According to r2SCAN meta-GGA, alpha-PbO2-type germanium(IV) oxide (biaxially strained by -2% in the (010) plane) has an energy relative to the unstrained cell of 12.07 meV/atom and a mean in-plane stress, positive in tension of -10.23 GPa. According to Stillinger-Weber (force field), ordered Cd₀.₈Zn₀.₂S₀.₂Te₀.₂Se₀.₆ (C2) (uniaxial strain ∥ [010]: +2.4%) has an energy relative to the unstrained cell of 3.104 meV/atom and a uniaxial stress, positive in tension of 1.539 GPa. According to rev-vdW-DF2, ordered GeTe₀.₅Se₀.₅ (P4/mmm) (uniaxial strain ∥ [110]: -1%) has an energy relative to the unstrained cell of 1.394 meV/atom and a uniaxial stress, positive in tension of -1.746 GPa. At the PET-OMat-S (machine-learned potential) level, c-boron nitride (biaxially strained by -2% in the (111) plane) shows an energy relative to the unstrained cell of 15.59 meV/atom and a mean in-plane stress, positive in tension of -21.85 GPa. According to r2SCAN+D3(BJ), stannic sulfide (R-3m) (+2.4% [1-100] uniaxial strain, lateral dimensions fixed) has an energy relative to the unstrained cell of 5.246 meV/atom and a uniaxial stress, positive in tension of 3.037 GPa. According to DFT (PBEsol), AgPtB (P-3m1) (uniaxial strain ∥ [11-20]: -2%) has an energy relative to the unstrained cell of 0.486 meV/atom and a uniaxial stress, positive in tension of -0.842 GPa. At the r2SCAN meta-GGA level, CuAl₂S₃I (Cm) (uniaxial strain ∥ [100]: +4.5%) shows an energy relative to the unstrained cell of 11.05 meV/atom and a uniaxial stress, positive in tension of 3.475 GPa. According to MACE-MPA-0 (machine-learned potential), trisilver phosphate (P-43n) (uniaxial strain ∥ [001]: +1.6%) has an energy relative to the unstrained cell of 0.472 meV/atom and a uniaxial stress, positive in tension of 0.647 GPa. At the MACE-MPA-0 (machine-learned potential) level, Fe₂Co (P-3m1) (biaxially strained by -2.4% in the (0001) plane) shows an energy relative to the unstrained cell of 18.89 meV/atom and a mean in-plane stress, positive in tension of -11.05 GPa. According to MS0, ordered SnS₀.₂₅Se₀.₇₅ (C2/m) (uniaxial strain ∥ [001]: -2.4%) has an energy relative to the unstrained cell of 3.259 meV/atom and a uniaxial stress, positive in tension of -1.644 GPa. At the GFN1-xTB (tight binding) level, Pt₇Cu (Fm-3m) (biaxially strained by +2% in the (001) plane) shows an energy relative to the unstrained cell of 5.099 meV/atom and a mean in-plane stress, positive in tension of 1.891 GPa. According to rev-vdW-DF2, Ti₄SnS₁₀ (C2/m) (biaxially strained by +2.4% in the (001) plane) has an energy relative to the unstrained cell of 5.869 meV/atom and a mean in-plane stress, positive in tension of 2.048 GPa. At the EAM (force field) level, PtCu₃ (Pm-3m) (biaxially strained by -1% in the (110) plane) shows an energy relative to the unstrained cell of 2.007 meV/atom and a mean in-plane stress, positive in tension of -2.772 GPa. At the r2SCAN meta-GGA level, Ba₂TlPCl₂ (P-6m2) (uniaxial strain ∥ [1-100]: -2.25%) shows an energy relative to the unstrained cell of 1.799 meV/atom and a uniaxial stress, positive in tension of -0.662 GPa. According to MACE-MPA-0 (machine-learned potential), BiSbO₂Se (Cmmm) ((001) plane strained biaxially by -2.25%, remaining dimensions unchanged) has an energy relative to the unstrained cell of 11.75 meV/atom and a mean in-plane stress, positive in tension of -4.821 GPa. At the EAM (force field) level, CoFe3Ni4 (P4/mmm) (+4.5% shear strain between [100] and [001]) shows an energy relative to the unstrained cell of 7.536 meV/atom and a shear stress of 4.761 GPa.